Computed values

Task: estimate the r2SCAN result for CsCl-type LuPd.
Answer: mean Bader basin volume (Lu) 14.7 Å³ and mean Bader basin volume (Pd) 25.1 Å³